Calculated properties

aqueous-phase B–N bond cleavage of B(NH2)2–NHB(NH2)2 via acid hydrolysis with the H3O⁺ cation (cluster model of boron nitride), 3 additional explicit H₂O, etchant at 1 mol L⁻¹, associative reaction path
functional: ωB97M-V/C-PCM//B3LYP-D4
remark: this method missed its lab check; the change with temperature is unreliable; probably overstates the barrier, as another protonated group would leave first
log10 of the Eyring rate per bond in s⁻¹ (80 °C, 1 mol/L of etchant): 4.5
log10 of the Eyring rate per bond in s⁻¹ (160 °C, 1 mol/L of etchant): 5.9